Computed values

TaRu3Co2Al4 (Amm2), (010) surface, 8.4 Å film / GGA-PBEsol / work function: 4.77 eV
AgGa₂AsSe₂ (F222) / r2SCAN meta-GGA / V/N: 24.3 Å³ per atom
GeSiCSn (Pmm2), (010)-oriented surface, thickness t = 5.6 Å / GGA-PBEsol / DOS near EF (about ±0.2 eV): 0.443 states/eV per atom
BaO₆Br₂ (C2/c), (110)-oriented surface, thickness t = 12.3 Å / r²SCAN+rVV10 / conduction band minimum below the vacuum level: 2.12 eV